DFT results

At the optB88-vdW level, BaMg₂P₂ [P3̄m1, trigonal] (+1.5% biaxial strain in the (0001) plane) shows a volume of 25.7 Å³ per atom. At the MACE-MPA-0+D3(BJ) (machine-learned potential) level, In₆P₃As₂Sb [P3m1, trigonal] shows a frequency of the lowest Γ-point optical mode (negative values denote imaginary frequencies) of 24.07 cm^-1.